Calculated properties

At the a collision-limit estimate on ωB97M(2)//PBE0-D3(BJ) level, the gas-phase reaction PCl2(OMe) → PCl2 + OMe (remark: not checked against measurements) shows a log10 of an upper bound on the high-pressure rate constant in s⁻¹ (200 °C) of -21.8, a log10 of an upper bound on the high-pressure rate constant in s⁻¹ (300 °C) of -14.7 and a log10 of an upper bound on the high-pressure rate constant in s⁻¹ (400 °C) of -9.7. According to a collision-limit estimate on ωB97M-V//PBE0-D3(BJ), the gas-phase reaction Ru(OAc)2 → Ru(OAc) + OAc (remark: not checked against measurements) has a log10 of an upper bound on the high-pressure rate constant in s⁻¹ (200 °C) of -29.0, a log10 of an upper bound on the high-pressure rate constant in s⁻¹ (300 °C) of -20.3 and a log10 of an upper bound on the high-pressure rate constant in s⁻¹ (400 °C) of -14.3. At the a collision-limit estimate on CCSD(T)//PBE0-D3(BJ) level, the gas-phase reaction [AlCl2(NMe2)]2 → 2 AlCl2(NMe2) (remark: not checked against measurements) shows a log10 of an upper bound on the high-pressure rate constant in s⁻¹ (200 °C) of -9.8, a log10 of an upper bound on the high-pressure rate constant in s⁻¹ (300 °C) of -4.5 and a log10 of an upper bound on the high-pressure rate constant in s⁻¹ (400 °C) of -0.9. At the a collision-limit estimate on ωB97M(2)//PBE0-D3(BJ) level, the gas-phase reaction HfCl3(NEt2) → HfCl2(NEt2) + Cl (remark: not checked against measurements) shows a log10 of an upper bound on the high-pressure rate constant in s⁻¹ (200 °C) of -39.5, a log10 of an upper bound on the high-pressure rate constant in s⁻¹ (300 °C) of -29.6 and a log10 of an upper bound on the high-pressure rate constant in s⁻¹ (400 °C) of -22.6. According to a collision-limit estimate on r2SCAN-D4//PBE0-D3(BJ), the gas-phase reaction Nb(NtBu)(OiPr)3 → Nb(NtBu)(OiPr)2 + OiPr (remark: not checked against measurements) has a log10 of an upper bound on the high-pressure rate constant in s⁻¹ (200 °C) of -26.9, a log10 of an upper bound on the high-pressure rate constant in s⁻¹ (300 °C) of -18.4 and a log10 of an upper bound on the high-pressure rate constant in s⁻¹ (400 °C) of -12.4. At the a collision-limit estimate on CCSD(T)//PBE0-D3(BJ) level, the gas-phase reaction Ga(OiPr) → Ga + OiPr (remark: not checked against measurements) shows a log10 of an upper bound on the high-pressure rate constant in s⁻¹ (200 °C) of -28.8, a log10 of an upper bound on the high-pressure rate constant in s⁻¹ (300 °C) of -20.9 and a log10 of an upper bound on the high-pressure rate constant in s⁻¹ (400 °C) of -15.4. According to a collision-limit estimate on ωB97M(2)//PBE0-D3(BJ), the gas-phase reaction Lu(OH)3 → Lu(OH)2 + OH (remark: not checked against measurements) has a log10 of an upper bound on the high-pressure rate constant in s⁻¹ (200 °C) of -36.5, a log10 of an upper bound on the high-pressure rate constant in s⁻¹ (300 °C) of -27.1 and a log10 of an upper bound on the high-pressure rate constant in s⁻¹ (400 °C) of -20.5. According to a collision-limit estimate on CCSD(T)//PBE0-D3(BJ), the gas-phase reaction SbH2(NHtBu) → SbH2 + NHtBu (remark: not checked against measurements) has a log10 of an upper bound on the high-pressure rate constant in s⁻¹ (200 °C) of -6.8, a log10 of an upper bound on the high-pressure rate constant in s⁻¹ (300 °C) of -2.3 and a log10 of an upper bound on the high-pressure rate constant in s⁻¹ (400 °C) of 0.8. At the a collision-limit estimate on r2SCAN-D4//PBE0-D3(BJ) level, the gas-phase reaction GeH2(thf) → GeH2 + THF (thf: tetrahydrofuran) (remark: not checked against measurements) shows a log10 of an upper bound on the high-pressure rate constant in s⁻¹ (200 °C) of 7.7, a log10 of an upper bound on the high-pressure rate constant in s⁻¹ (300 °C) of 9.3 and a log10 of an upper bound on the high-pressure rate constant in s⁻¹ (400 °C) of 10.4. At the a collision-limit estimate on ωB97M(2)//PBE0-D3(BJ) level, the gas-phase reaction NbO(NEtMe)3 → NbO(NEtMe)2 + NEtMe (remark: not checked against measurements) shows a log10 of an upper bound on the high-pressure rate constant in s⁻¹ (200 °C) of -18.1, a log10 of an upper bound on the high-pressure rate constant in s⁻¹ (300 °C) of -11.3 and a log10 of an upper bound on the high-pressure rate constant in s⁻¹ (400 °C) of -6.5. At the a collision-limit estimate on PBE0-D3(BJ) level, the gas-phase reaction ScCl2I → ScCl2 + I (remark: not checked against measurements) shows a log10 of an upper bound on the high-pressure rate constant in s⁻¹ (200 °C) of -22.0, a log10 of an upper bound on the high-pressure rate constant in s⁻¹ (300 °C) of -15.3 and a log10 of an upper bound on the high-pressure rate constant in s⁻¹ (400 °C) of -10.6. At the a collision-limit estimate on CCSD(T)//PBE0-D3(BJ) level, the gas-phase reaction [Zr(NH2)4]2 → 2 Zr(NH2)4 (remark: not checked against measurements) shows a log10 of an upper bound on the high-pressure rate constant in s⁻¹ (200 °C) of 1.6, a log10 of an upper bound on the high-pressure rate constant in s⁻¹ (300 °C) of 5.0 and a log10 of an upper bound on the high-pressure rate constant in s⁻¹ (400 °C) of 7.3. At the a collision-limit estimate on ωB97M-V//PBE0-D3(BJ) level, the gas-phase reaction [LiBr]2 → 2 LiBr (remark: not checked against measurements) shows a log10 of an upper bound on the high-pressure rate constant in s⁻¹ (200 °C) of -5.5, a log10 of an upper bound on the high-pressure rate constant in s⁻¹ (300 °C) of -1.7 and a log10 of an upper bound on the high-pressure rate constant in s⁻¹ (400 °C) of 0.9. At the a collision-limit estimate on CCSD(T)//PBE0-D3(BJ) level, the gas-phase reaction TiCl3(NCO) → TiCl3 + NCO (remark: not checked against measurements) shows a log10 of an upper bound on the high-pressure rate constant in s⁻¹ (200 °C) of -24.8, a log10 of an upper bound on the high-pressure rate constant in s⁻¹ (300 °C) of -17.2 and a log10 of an upper bound on the high-pressure rate constant in s⁻¹ (400 °C) of -11.9. According to a collision-limit estimate on ωB97M-V//PBE0-D3(BJ), the gas-phase reaction HfH2 → HfH + H (remark: not checked against measurements; spin-contaminated; spin-orbit coupling is treated only roughly) has a log10 of an upper bound on the high-pressure rate constant in s⁻¹ (200 °C) of -16.7, a log10 of an upper bound on the high-pressure rate constant in s⁻¹ (300 °C) of -11.0 and a log10 of an upper bound on the high-pressure rate constant in s⁻¹ (400 °C) of -7.0. According to a collision-limit estimate on ωB97M(2)//PBE0-D3(BJ), the gas-phase reaction Hf(CH2Ph)(NMe2)3 → Hf(NMe2)3 + CH2Ph (remark: not checked against measurements) has a log10 of an upper bound on the high-pressure rate constant in s⁻¹ (200 °C) of -14.3, a log10 of an upper bound on the high-pressure rate constant in s⁻¹ (300 °C) of -8.2 and a log10 of an upper bound on the high-pressure rate constant in s⁻¹ (400 °C) of -4.0.